Calculated properties

| compound | symmetry | case | method | result |
|---|---|---|---|---|
| Na2Mg5Sn3 | I4/mmm | +1.5% biaxial strain in the (001) plane | PBEsol | density of states within about 0.2 eV of the Fermi energy 0.317 states/eV per atom; strain-induced change in total energy 0.723 meV per atom; mean in-plane stress (negative in compression) 0.323 GPa |
| IrNiSi2 | Pmm2, No. 25 | (001) biaxial strain, ε = +2% | r2SCAN | density of states within about 0.2 eV of the Fermi energy 0.283 states/eV per atom; average Fermi velocity 5.495 10⁵ m/s |
| BN2Sb | R3m, No. 160 | - | PBEsol | density of states within about 0.2 eV of the Fermi energy 0.228 states/eV per atom; average Fermi velocity 4.993 10⁵ m/s |
| Al3C3In | P-6m2, No. 187 | -0.5% [0001] uniaxial strain | LDA | density of states within about 0.2 eV of the Fermi energy 0.258 states/eV per atom |
| Co4Ge4SrZr | C2/m, No. 12 | (010) biaxial strain, ε = +1.5% | PBE | density of states within about 0.2 eV of the Fermi energy 0.645 states/eV per atom |
| ordered PtPdGe0.5Si1.5 | Pm, No. 6 | (001) in-plane biaxial strain of -2.4%, no out-of-plane cell relaxation | rev-vdW-DF2 | density of states within about 0.2 eV of the Fermi energy 0.267 states/eV per atom |
| AgIn2Sr | P4/mmm, No. 123 | - | PBE | density of states within about 0.2 eV of the Fermi energy 0.360 states/eV per atom; average Fermi velocity 6.982 10⁵ m/s |
| NbTe4W | - | two-dimensional crystal | PBEsol | density of states within about 0.2 eV of the Fermi energy 0.675 states/eV per atom |